* dipolar dissociation (DD) channel e⁻ + BiF3 → F⁻ + [BiF2]⁺ + e⁻ (gas phase): CCSD(T)//ωB97X-D3(BJ) (remark: not checked against measurements) thermochemical threshold energy at 0 K 9.74 eV
* α-cristobalite SiO2(101) with 4.9 Q³ silanols/nm², S atom (in a molecule with no bond to the surface; bonded to 3 O and C) of intact adsorbed MeSO3H, 0.61 nm⁻² coverage: r²SCAN on r²SCAN+rVV10 geometries Bader charge of S (ground state) 3.19 e, Bader charge of S (with the core hole, counting its charge) 2.36 e, adsorbate's gain of Bader electrons with the core hole (which overstates the charge transfer) 0.08
* HF-treated Si(111) (starting termination of one H per top Si, uptake of 5.2 HF per nm²), recoil ejection of SiF3 from the surface, SiF3 recoiling as a unit along the outward normal, bound to the surface by 1 Si–Si bond, its Si initially 1.13 Å below the uppermost atom, 1.15 nm² supercell at 0 K: r²SCAN molecular dynamics (remark: this method missed its lab check on differences between elements' cohesive energies; the threshold for a recoil of one of its atoms alone could be quite different) threshold recoil energy (at which the Si leaves as SiF3(SiH2)) 6.02 eV
* hydroxylated α-Al2O3(0001) (15.3 bridging OH/nm²), Hf atom (in H2HfO2; bonded to 2 O, and to 3 O of the surface) of the adsorbed product of the step O-H* + O-Hf(OH)3* → (O)2Hf(OH)2* + H2O (earlier: HfCl4 binds at O-H and loses Cl as HCl, then H2O replaces the grafted group's Cl with OH, releasing HCl (three times)), 0.73 nm⁻² coverage: HSE06 ΔSCF on r²SCAN+rVV10 geometries (remark: not checked against measurements; the product may have lower forms; less sure for a transition metal in a compound) core-level Hf 4f7/2 binding-energy shift (relative to Hf bonded to 4 Cl in gaseous HfCl4) -4.13 eV
* amorphous phase of InGaZnO4 (3 K/ps quench), Ga atom (bonded to 4 O; 2.99 Å from the defect) at an O vacancy holding one H (charge -1; as H on metal; the missing O was bonded to 2 Ga and 1 Zn; nearest metals Ga at 1.6 Å, Zn at 1.7 Å, Ga at 2.1 Å, Ga at 3.1 Å and Zn at 3.5 Å): LAK on r²SCAN geometries (remark: such values missed their lab check; a learned potential made the glass; it may ionize in a larger cell; metals trap two of the electrons, and in HSE06 such forms are almost never as stable as charge +1) quadrupole coupling C_Q of ⁷¹Ga -14.4 MHz
* reaction Mo((CH3)3CN)2(N(CH3)2)2* → Mo(CH3C(CH2)(CH3)N)((CH3)3CN)(N(CH3)2)2* + H* on Mo(110) precovered with 2.3 (CH3)3CN per nm², cell cross-section 1.75 nm^2: rev-vdW-DF2 (remark: this method missed its lab check on clean surfaces' barriers) activation barrier from the adsorbed reactant 0.56 eV, energy of the transition state relative to the gas-phase reactant -1.07 eV, energy of the transition state less that on the clean surface, both relative to the gas 2.85 eV
* amorphous Al2O3 on amorphous SiO2, O atom (bonded to 4 Al at 1.80 to 2.13 Å; 2.4 Å into the amorphous Al2O3 from the interface) in a stack: PBEsol ΔSCF on HSE06 geometries (remark: atoms' shifts narrowly missed their lab check; one small model of the interface) core-level O 1s binding-energy shift (relative to the mean line inside the amorphous Al2O3) 0.02 eV, initial-state part of the O 1s shift (relative to the mean line inside the amorphous Al2O3) 0.28 eV, final-state (screening) part of the O 1s shift (relative to the mean line inside the amorphous Al2O3) -0.26 eV
* adsorbed CH2CC on Al/Co-terminated CoAl(110): rev-vdW-DF2 shortest bond from adsorbate C to surface Co 1.78 Å, shortest bond from adsorbate C to surface Al 2.42 Å, longest C-C bond length within the adsorbate 1.36 Å, C-H bond length within the adsorbate 1.09 Å
* monoclinic HfO2, Mg_Hf-H_i, charge 0, spin 1/2, about C1 symmetry, nucleus: Hf with 7 O at 2.04 to 2.27 Å, 2.1 Å from the atom with the most spin: r²SCAN on HSE06 geometries (remark: this charge is never the stable one) net spin on the atom (in its Voronoi cell) -0.009 electrons
* single ruthenium adatom on W(110) whose surface layer is a quarter Bi: r²SCAN+rVV10 (remark: this method missed its lab check on metal adatoms; the adatom is metastable, as it's lower once it enters or rearranges the surface; probably depends on the cell's size; the added element's arrangement is assumed) adsorption energy from the free atom (negative if bound) -5.590 eV
* the reaction CH3CH(CH2)CH3* → CH3C(CH2)CH3* + H* on Al/Rh-terminated RhAl(110): RPBE//rev-vdW-DF2 activation barrier from the adsorbed reactant 0.62 eV
* C in Fd-3m, Y_C defect: HSE06 (remark: not converged with the cell's size; not checked against measurements) emission width at 300 K (electron capture at charge 0) 0.40 eV
* (0001)-oriented β-Si3N4 with 6.0 NH2 and 6.0 NH surface species per nm², band of the scissor of NH2 bonded to Si (3 modes per cell) at the reacting site after the step N-H* + Hf(NMe2)4 → N-Hf(NMe2)3* + HNMe2, supercell cross-section 1.5 nm²: r²SCAN+rVV10 (remark: not checked against measurements; the product may have lower forms) infrared intensity (per cell, field normal to the surface) 63 km/mol
* TiAl3 in I4/mmm, C_i defect, C incorporated from CH4 with loss of H2, at its preferred site coordinated to 4 Al and 2 Ti: r2SCAN (remark: not checked against measurements) solution energy (without zero-point energy) 1.70 eV, solution energy (with zero-point energy) 1.15 eV
* otherwise H-covered Si(001)-2×1, reaction F* + H* → HF(g) (recombinative desorption) at neighbouring atoms of two dimers in one row (Ge-F and Ge-H), 2.36 nm² cell: transition-state theory on RPBE//r²SCAN+rVV10 (remark: r2SCAN+rVV10 missed its lab check on barriers; a state with two lone dangling bonds may have a lower, spin-polarized form; the products lie above the transition state) log10 of the rate constant of crossing the barrier in s⁻¹ (400 °C) 0.7, log10 of the rate constant of crossing the barrier in s⁻¹ (600 °C) 3.6, log10 of the rate constant of crossing the barrier in s⁻¹ (800 °C) 5.4, log10 of the rate constant of crossing the barrier in s⁻¹ (1000 °C) 6.6
* Si-site vacancy at the Si-terminated surface of the CrB-type ZrSi(010) slab, unreconstructed surface, lowest-energy termination: r2SCAN (remark: this method missed its lab check on pure metals' adatoms) migration barrier (along [001]) 2.03 eV, activation energy of diffusion, formation plus migration (along [001], stoichiometric crystal at 300 °C) 3.53 eV, migration barrier (across [001]) 2.26 eV, activation energy of diffusion, formation plus migration (across [001], stoichiometric crystal at 300 °C) 3.76 eV
* gaseous Al(C5Me5), name: (pentamethylcyclopentadienyl)aluminium: binary-encounter-Bethe (BEB) theory on Hartree-Fock orbitals with an ωB97M-V threshold (remark: not checked against measurements) peak total electron-impact ionization cross section 27.0 Å², electron energy at the peak of the ionization cross section 69 eV
* wurtzite GaN co-doped with Zn (25% of cation sites) and Nb (12.5% of cation sites), relaxed lattice parameters and positions (zero stress), one Ga30Zn12Nb6N48 SQS, no configurational averaging: LDA (remark: not checked against measurements) lattice constant a 3.204 Å, lattice constant c 5.173 Å
* reaction Ru(acac)2(CO)2* → Ru(acac)2(CO)* + CO* on Al-terminated RuAl(100), acac: acetylacetonate: rev-vdW-DF2 (remark: this method puts whole depositions too far uphill) reaction energy (each species adsorbed separately) -0.99 eV
* the reaction Ti(CH3CH(CH3)O)(CH3C(CH3)O)* → Ti(CH3CH(CH3)O)* + CH3C(CH3)O* on Al-terminated γ-TiAl(110): r²SCAN+rVV10//rev-vdW-DF2 (remark: this method puts whole depositions too far uphill; the energy of spin polarization is rev-vdW-DF2's; the slab's lower magnetic state isn't used) reaction energy (each species adsorbed separately) 0.84 eV
* an O vacancy in amorphous Ga-Zn oxide (Ga:Zn = 1:1), mean over sites: DD-PBE0 (remark: a learned potential made the glass; not checked against measurements) transition level below conduction band (+2/0) 0.92 eV, transition level below conduction band (+2/0, after any downhill hop at each charge) 0.70 eV, transition level below conduction band (+2/0, with both charges kept at one site) 1.17 eV
* CH3C(C)CHCC adsorbed on the Ru(0001) surface precovered with 11.8 × 10^14 O atoms/cm², cell cross-section 1.02 nm^2: optB88-vdW//rev-vdW-DF2 (remark: the same calculation in rev-vdW-DF2 missed its lab check on clean surfaces) formation energy (against CH4(g) and H2(g)) 7.83 eV, change in adsorption energy from the clean surface (positive if weaker) 2.18 eV
* dissociative attachment (e + CCl → C⁻ + Cl, gas phase): PBE0-D3(BJ)//ωB97X-D3(BJ) (remark: not checked against measurements) thermochemical threshold energy at 0 K 2.90 eV
* aqueous cleavage of the Si-Si bond of SiH2-SiH2 in the ring SiH2(SiH2)4 (a cluster model of amorphous silicon) by F⁻, associative attack at 1 molar etchant, with 3 more water molecules included explicitly: DLPNO-CCSD(T)/CBS//B3LYP-D4 plus ωB97M-V/SMD solvation (remark: this method missed its lab check) Gibbs energy of the product complex relative to the separated reactants (25 °C) -27.5 kJ/mol
* substrate-free HfO2 film with a thickness of 6 cation layers, cut parallel to the (100) plane of the polar Pca21 crystal, polar axis c, 1×2 cell, bare, doped with 1 Al for Hf and 1 interstitial H per 51 Å² cell, dopants in the second cation layer: LDA on r²SCAN+rVV10 geometries (remark: not checked against measurements; includes a lasting rearrangement of the host) solution energy (taking up corundum and H2O and giving off monoclinic HfO2) -0.613 eV per Al, change on doping in the vacuum-level step (face near the dopants minus far face) 0.19 eV
* the gas-phase dissociative electron attachment e⁻ + MoO2Cl(OH) → MoOCl(OH) + O⁻: PBE0-D3(BJ)//ωB97X-D3(BJ) (remark: not checked against measurements) thermochemical threshold energy at 0 K 4.71 eV
* the gas-phase silylation NbF5 + SiH2Cl2 → Nb(SiHCl2)F4 + HF: transition-state theory with Eckart tunneling on PBE0-D3(BJ)//ωB97X-D3(BJ) (remark: not checked against measurements) log10 of the rate constant in cm³ molecule⁻¹ s⁻¹ (100 °C, high-pressure limit) -36.3, log10 of the rate constant in cm³ molecule⁻¹ s⁻¹ (200 °C, high-pressure limit) -31.7, log10 of the rate constant in cm³ molecule⁻¹ s⁻¹ (300 °C, high-pressure limit) -28.6, log10 of the rate constant in cm³ molecule⁻¹ s⁻¹ (400 °C, high-pressure limit) -26.4
* CH3N(CH)NH2(a) → CH3NCH(a) + NH2(a) on the nickel (111) surface: rev-vdW-DF2 N-N distance in the transition state (breaking bond) 1.87 Å, magnitude of the transition state's imaginary frequency (rigid slab) 436 cm-1, net Bader charge on the adsorbate in the transition state -0.41 e, zero-point correction to the forward barrier -0.10 eV
* distorted form of the adsorbate-free c-TaN(100) surface, F atom (in F6Mo; bonded to Mo, and to Ta of the surface; one of 4 alike) of reacted MoF6 (split into F5Mo (on N and Ta) and F (on Ta)), 0.65 nm⁻² coverage: r²SCAN ΔSCF on r²SCAN+rVV10 geometries (remark: its lab check passed, but had no case like this; the thin slab distorts; the surface is metastable, as it has a lower form; the slab is probably too thin, so it may be 0.4 eV off; other products may be lower) core-level F 1s binding energy (from the Fermi level, calibrated to one measured line) 684.74 eV
* cyclo[CH(SiH3)CHCHCHCH]* -> cyclo[CH(SiH2)CHCHCHCH]* + H* on Si-terminated CoSi2(111): r²SCAN+rVV10//rev-vdW-DF2 (remark: the same calculation in rev-vdW-DF2 missed its lab check; DFT didn't follow the whole path) activation barrier from the adsorbed reactant 0.67 eV, energy of the transition state relative to the gas-phase reactant -0.29 eV
* hydroxylated monoclinic ZrO2 (-111) surface with a bridging OH density of 4.5 nm⁻², bis(acetylacetonato)dioxomolybdenum adsorbed, simulation cell cross-section 1.33 nm²: rev-vdW-DF2//r²SCAN+rVV10 (remark: not checked against measurements; includes a rearrangement of the surface) molecular adsorption energy (negative if bound) -1.69 eV
* H-transfer step from adsorbed CH2CHCH to the Ir(211) surface, CH2CHCH* → CH2CHC* + H*: rev-vdW-DF2 (remark: not checked against measurements) reaction energy (each species adsorbed separately) -0.29 eV